| formula | space group | system | method | result |
|---|---|---|---|---|
| Cd5S3Se2 | R3m | (11-20) surface, 8.5 Å film | DFT (PBE) | electron affinity 4.36 eV |
| ordered K0.2Na0.8Cl | C2/m | neutral V_Cl (site 1 of 3), relative to the pure elements, supercell of 30 atoms | r2SCAN meta-GGA | formation energy 4.92 eV |